Simulation summary

Q: What does HSE06 on r²SCAN geometries give for an In atom (bonded to 5 O; 3.63 Å from the defect) at an O vacancy holding two H (charge 0; as two H on metals; the missing O was bonded to 3 In; nearest metals In at 1.9 Å, In at 2.1 Å, In at 2.1 Å, In at 3.7 Å and In at 3.7 Å) in amorphous ternary oxide containing indium and gallium in a mole ratio of 3 to 1 (remark: such values missed their lab check, which had only other elements; a learned potential made the glass)?
A: The ¹¹⁵In quadrupole coupling C_Q (eQV_zz/h) is -296 MHz.

Q: What does harmonic transition-state theory on RPBE//rev-vdW-DF2 give for the reaction of Ir(CH3CH(CH2)CH3)(CO)3* with H* to form Ir(CO)3* and CH3CH(CH3)CH3* on Al/Ir-terminated IrAl(110)?
A: The log₁₀(k1/s⁻¹), forward step, per site with θ = 1 for each adsorbed reactant, T = 200 °C is 2.0, the log₁₀(k1/s⁻¹), forward step, per site with θ = 1 for each adsorbed reactant, T = 300 °C is 3.9, the log₁₀(k1/s⁻¹), forward step, per site with θ = 1 for each adsorbed reactant, T = 400 °C is 5.2 and the base-10 logarithm of the per-site reverse rate constant in s⁻¹ at 300 °C and unit coverages is -1.7.

Task: estimate the ωB97M-V//ωB97X-D3(BJ) result for the gas-phase oxidative addition Ru(CO)3 + H2O → RuH(OH)(CO)3 (remark: this method missed its lab check on activation energies).
Answer: ΔH‡(298 K) relative to separated reactants on the singlet surface -8.4 kJ mol⁻¹

Q: What does r²SCAN+rVV10 give for a shorted capacitor of polar (Pca21) Hf0.5Zr0.5O2 (001) between Pt(111) electrodes (8 cation planes thick, ordered alloy, fcc Pt strained to fit the film, abrupt single-domain model, polarization counted from cubic fluorite, planes counted from the interface that the polarization points away from) (remark: not checked against measurements; the electrode is strained by up to 5.7%; an electrode reconstructed)?
A: The N(EF) in cation plane 7 is 0.0043 per eV per cation and the N(EF) in cation plane 8 is 0.044 per eV per cation.

Task: estimate the ωB97M(2) with measured sublimation enthalpies result for the reaction RuCp2(g) + 20 O3(g) → Ru(s) + 10 CO2(g) + 5 H2(g) + 20 O2(g) (remark: the same calculation in ωB97M-V missed its lab check).
Answer: reaction enthalpy at 298 K -79.08 eV

Q: What does HSE06 ΔSCF on r²SCAN+rVV10 geometries give for an O atom (in C5H2F6O2; bonded to H and C; accepting an H bond from O, donating an H bond to O) of reacted hexafluoroacetylacetone (enol) (inserted into a surface Si-Si bond) on Si(100)-(2×1) slab with one OH at the same end of every dimer in a row and one H at the opposite end (coverage 0.85 per nm²) (remark: its lab check passed, but had no case like this; other products may be lower)?
A: The O 1s BE (vs. E_vac of the adsorbate-free surface, one-point calibration to experiment) is 538.26 eV.

Task: estimate the binary-encounter-Bethe (BEB) theory on Hartree-Fock orbitals with an ωB97M-V threshold result for gaseous SiH3(NiPr2) (name: (diisopropylamino)silane (DIPAS)) (remark: not checked against measurements).
Answer: Maxwellian-averaged ionization rate coefficient at an electron temperature of 2 eV 5.2e-16 m³/s, Maxwellian-averaged ionization rate coefficient at an electron temperature of 3 eV 3.9e-15 m³/s, Maxwellian-averaged ionization rate coefficient at an electron temperature of 5 eV 2.6e-14 m³/s and Maxwellian-averaged ionization rate coefficient at an electron temperature of 10 eV 1.4e-13 m³/s

Q: What does rev-vdW-DF2 give for potassium adatom on free-standing single-layer 1T-PtS2?
A: The equilibrium charge state at midgap is 1 e.

Task: estimate the ωB97M-V//ωB97X-D3(BJ) result for SiFI2⁺ → F⁺ + SiI2 in the gas phase (remark: not checked against measurements).
Answer: ΔE of dissociation at 0 K 14.51 eV

Task: estimate the r²SCAN+rVV10 result for HF/Ge(111):Cl, with each top-layer Ge bonded to a single Cl (coverage 0.80 per nm², intact).
Answer: shortest adsorbate-surface H(ads)···Cl(surf) contact (non-bonded) 2.66 Å and largest Δd(F-H) on adsorption 0.004 Å

Task: estimate the transition-state theory on optB88-vdW//r²SCAN+rVV10 (no better than guessing on published processes) result for the initial uptake of bis(cyclopentadienyl)dihydridomolybdenum after the inhibitor aniline (100 Pa; a full layer wherever it stays) on clean TiN(100) vs. a-SiO2 with 4.1 OH/nm² (precursor at 10 Pa) (remark: r2SCAN+rVV10 missed its lab check on sticking probabilities; first steps on ideal surfaces, not a film's selectivity; one patch of a glass that a learned potential made; the slab has a lower form; this approach missed its lab check on selectivity; uptake on SiO2 may be too high; uptake on TiN(100) is rough).
Answer: base-10 logarithm of the TiN(100)-to-SiO2 uptake rate ratio at 350 °C -32.3

Q: What does ωB97M-V//PBE0-D3(BJ) give for the gas-phase reaction Mo(C6H6)2 → Mo(C6H6) + C6H6 (remark: not checked against measurements; unsure, as CCSD(T) disagrees)?
A: The bond dissociation energy at 298 K (as an enthalpy) is 326.7 kJ mol⁻¹, the Gibbs energy change on reaction at 298 K and 1 bar is 273 kJ mol⁻¹, the Gibbs energy change on reaction at 500 K and 1 bar is 235 kJ mol⁻¹ and the Gibbs energy change on reaction at 700 K and 1 bar is 199 kJ mol⁻¹.